Simulation summary

AlN(0001) with 75% NH2 and 25% NH3 on the top-layer Al sites, Al atom (bonded to 2 C and Cl, and to N of the surface) of intact adsorbed AlMe2Cl, θ = 1.00 nm⁻²
functional: r²SCAN ΔSCF on r²SCAN+rVV10 geometries
remark: not checked against measurements; the slab has an unscreened polarization field
chemical shift of the aluminum 2p3/2 binding energy relative to aluminum bound to 2 C and Cl in vapour-phase dimethylaluminium chloride: -3.37 eV
initial-state part of the Al 2p3/2 shift (relative to Al bonded to 2 C and Cl in gaseous AlMe2Cl): -2.03 eV
final-state (screening) part of the Al 2p3/2 shift (relative to Al bonded to 2 C and Cl in gaseous AlMe2Cl): -1.34 eV

clean NiAl(110) slab, surface Al atom (bonded to 6 Ni and 4 Al, and to O of the adsorbate; 0.1 Å above the adsorbate-free surface's top heavy atom; one of 2 alike) beside intact adsorbed HCOOH, θ = 1.08 nm⁻²
functional: RPBE ΔSCF on r²SCAN+rVV10 geometries
remark: its lab check passed, but had no case like this
Al 2p3/2 chemical shift referenced to the substrate's own Al 2p3/2 line: 0.24 eV

amorphous Al2O3 surface with F at an areal density of 7.2 atoms/nm², surface Al atom (bonded to 3 O and F, and to Cl of the adsorbate; 1.4 Å below the adsorbate-free surface's top heavy atom) beside intact adsorbed BCl3, θ = 0.90 nm⁻²
functional: HSE06 ΔSCF on r²SCAN+rVV10 geometries
remark: its lab check passed, but had no case like this; one small patch, and a learned potential made the glass; the surface is metastable, as it has a lower form; partly dissociated, with a bond stretched by over 18%; at best metastable, as a reacted form is lower; a bond of the surface opens
Al 2p3/2 chemical shift referenced to the substrate's own Al 2p3/2 line: 0.43 eV

clean RuAl(110) slab, surface Al atom (bonded to 6 Ru and Al, and to 2 F of the adsorbate; 0.2 Å above the adsorbate-free surface's top heavy atom) beside reacted WF6 (split into F4W (on Al and Ru) and 2 × F (on Al and Ru)), θ = 1.00 nm⁻²
functional: RPBE ΔSCF on r²SCAN+rVV10 geometries
remark: its lab check passed, but had no case like this; other products may be lower
Al 2p3/2 chemical shift referenced to the substrate's own Al 2p3/2 line: 1.30 eV